DFT results

1. W(110), with half a layer of O in threefold hollows (2×1), reaction MoO2Cl2 → MoO2Cl* + Cl* at a full inhibitor layer of aniline (bound by aniline → C6H6N* + ½ H2; 3.5 per nm²), 1.70 nm² cell: r²SCAN+rVV10 (remark: not checked against measurements; the top may be a constrained point on the way into the layer) transition-state energy relative to the separated reactants 0.11 eV, ΔETS = ETS(with inhibitor) − ETS(without inhibitor), best site on each surface 2.37 eV
2. OH-terminated disordered RuO2 layer on Ru(0001) at 3.8 OH/nm², modelling native ruthenium oxide, reaction O-H* + Ru(EtCp)2 → O-Ru(EtCp)* + EtCpH (Ru(EtCp)2 = bis(ethylcyclopentadienyl)ruthenium) at a full inhibitor layer of butylphosphonic acid (bound by BuPO3H2 + OH* → PC4H10O3* + H2O; 3.8 per nm²), less one molecule per cell,, 1.57 nm² cell: optB88-vdW//r²SCAN+rVV10 (remark: not checked against measurements; from a constrained structure, not a true saddle; its electronic state is in doubt; one patch of a glass that a learned potential made; the reference layer relaxed to a lower form) transition-state energy relative to the separated reactants 4.12 eV, ETS − EIS, with the adsorbed state as initial state (IS) 5.37 eV, ΔETS = ETS(with inhibitor) − ETS(without inhibitor), best site on each surface 4.03 eV
3. non-crystalline SiO2 with 4.1 surface OH groups per square nanometer, reaction [C8H18O3P]* + Ru(tmm)(CO)3 → [C8H18O3P]Ru(tmm)(CO)2* + CO (Ru(tmm)(CO)3 = tricarbonyl(trimethylenemethane)ruthenium) at a full inhibitor layer of octylphosphonic acid (bound by OctPO3H2 + OH* → PC8H18O3* + H2O; 4.1 per nm²), 1.45 nm² cell: optB88-vdW//r²SCAN+rVV10 (remark: not checked against measurements; from a constrained structure, not a true saddle; one patch of a glass that a learned potential made; the slab has a lower form) transition-state energy relative to the separated reactants 3.65 eV, ETS − EIS, with the adsorbed state as initial state (IS) 4.42 eV
4. (110) face of molybdenum with a half monolayer of atomic oxygen adsorbed in threefold hollow positions (2×1 periodicity), reaction [C4H9S]* + Ru(tmm)(CO)3 → [C4H9S]Ru(tmm)(CO)2* + CO (Ru(tmm)(CO)3 = tricarbonyl(trimethylenemethane)ruthenium) at a full inhibitor layer of butanethiol (bound by BuSH → C4H9S* + ½ H2; 5.0 per nm²), less one molecule per cell,, 1.82 nm² cell: optB88-vdW//r²SCAN+rVV10 (remark: not checked against measurements; a higher saddle may lie on the way; an unconfirmed saddle; the reference layer relaxed to a lower form) transition-state energy relative to the separated reactants 1.53 eV, ETS − EIS, with the adsorbed state as initial state (IS) 2.15 eV
5. amorphous Al2O3 with 7.2 OH per nm², reaction O-H* + MoO2Cl2 → O-MoO2Cl* + HCl at a full inhibitor layer of (dimethylamino)dimethyl(3,3,3-trifluoropropyl)silane (bound by SiMe2(C2H4CF3)(NMe2) + H* → SiC5H10F3* + C2H7N; 1.8 per nm²), 1.11 nm² cell: HSE06-D3(BJ)//r²SCAN+rVV10 (remark: not checked against measurements; from a constrained structure, not a true saddle; one patch of a glass that a learned potential made; the slab has a lower form) transition-state energy relative to the separated reactants 0.32 eV, ETS − EIS, with the adsorbed state as initial state (IS) 0.81 eV
6. clean NiAl(110) surface, reaction [C4H9S]* + Hf(NMe2)4 → NMe2* + [C4H9S]Hf(NMe2)3 (Hf(NMe2)4 = tetrakis(dimethylamido)hafnium) at a full inhibitor layer of butanethiol (bound by BuSH → C4H9S* + ½ H2; 6.5 per nm²), less one molecule per cell,, 0.92 nm² cell: optB88-vdW//r²SCAN+rVV10 (remark: not checked against measurements; a lower path may exist; a surface atom is drawn up, over an unknown barrier; an inhibitor lifts off the surface, over an unknown barrier; from a constrained structure, not a true saddle; the reference layer relaxed to a lower form) transition-state energy relative to the separated reactants 1.59 eV, ETS − EIS, with the adsorbed state as initial state (IS) 2.71 eV
7. hydroxylated rutile SnO2(110) carrying 4.7 terminal OH per nm² and 4.7 bridging OH per nm², reaction O-[C3H9Si]* + MoCl5 → O-MoCl4* + [C3H9Si]Cl at a full inhibitor layer of (dimethylamino)trimethylsilane (bound by SiMe3(NMe2) + H* → SiC3H9* + C2H7N; 2.3 per nm²), less one molecule per cell,, 1.29 nm² cell: rev-vdW-DF2//r²SCAN+rVV10 (remark: not checked against measurements; a higher saddle may lie on the way; an unconfirmed saddle; sensitive to the slab's thickness) transition-state energy relative to the separated reactants 2.52 eV, ETS − EIS, with the adsorbed state as initial state (IS) 3.65 eV
8. hydroxylated wurtzite ZnO(0001), with 5.6 bridging OH per nm², reaction O-H* + HfCl4 → O-HfCl3* + HCl at a full inhibitor layer of (dimethylamino)trimethylsilane (bound by SiMe3(NMe2) + H* → SiC3H9* + C2H7N; 2.8 per nm²), less one molecule per cell,, 1.44 nm² cell: ωB97M-V//r²SCAN+rVV10 (remark: not checked against measurements; from a constrained structure, not a true saddle; the polar slab has an unscreened field; the products lie above the transition state) transition-state energy relative to the separated reactants -2.75 eV, ΔETS = ETS(with inhibitor) − ETS(without inhibitor), best site on each surface 0.15 eV
9. clean TiN(100) surface, reaction [C2H5S]* + Mo(CO)6 → [C2H5S]Mo(CO)5* + CO at a full inhibitor layer of ethanethiol (bound by EtSH → C2H5S* + ½ H2; 5.0 per nm²), 1.78 nm² cell: r²SCAN+rVV10 (remark: not checked against measurements; an unconfirmed saddle; other bonds change too) transition-state energy relative to the separated reactants 1.09 eV
10. (0001) facet of hexagonal La2O3 bearing 10.0 hydroxyl (OH) groups per square nanometer, reaction O-H* + MoCl5 → O-MoCl4* + HCl at a full inhibitor layer of butanethiol (bound by BuSH + OH* → C4H9S* + H2O; 5.8 per nm²), 1.20 nm² cell: HSE06-D3(BJ)//r²SCAN+rVV10 (remark: not checked against measurements; from a constrained structure, not a true saddle; the slab has a lower form; the surface has many forms, and lower ones may exist) transition-state energy relative to the separated reactants 3.63 eV, ΔETS = ETS(with inhibitor) − ETS(without inhibitor), best site on each surface 7.85 eV
11. non-crystalline HfO2 with 6.7 surface OH groups per square nanometer, reaction [C5H7O2]* + MoCl5 → Cl* + [C5H7O2]MoCl4* at a full inhibitor layer of acetylacetone (enol) (bound by Hacac + OH* → C5H7O2* + H2O; 3.3 per nm²), 1.19 nm² cell: r²SCAN+rVV10 (remark: not checked against measurements; one patch of a glass that a learned potential made) transition-state energy relative to the separated reactants 0.48 eV, energy of the adsorbed products relative to the separated reactants -0.13 eV
12. bare Ru(0001), reaction Ru(tmm)(CO)3 → Ru(tmm)(CO)2* + CO* (Ru(tmm)(CO)3 = tricarbonyl(trimethylenemethane)ruthenium) at a full inhibitor layer of butylsilane (bound by SiH3(nBu) → SiC4H10* + H2; 6.3 per nm²), less one molecule per cell,, 1.57 nm² cell: r²SCAN+rVV10 (remark: not checked against measurements; a higher saddle may lie on the way; a spectator ligand has slipped on or left its metal; from a constrained structure, not a true saddle; other bonds change too; the inhibitors move aside, over an unknown barrier; the reference layer relaxed to a lower form) transition-state energy relative to the separated reactants 2.21 eV, ETS − EIS, with the adsorbed state as initial state (IS) 2.63 eV, ΔETS = ETS(with inhibitor) − ETS(without inhibitor), best site on each surface 6.15 eV